- GeHf4SnN8 [Pm]: GGA-PBE (remark: doubtful: the cell and its end members may not have kept one structure) ΔH_mix relative to GeSn5N8 (Pm) and GeHf5N8 (Pm) 4.635 meV per atom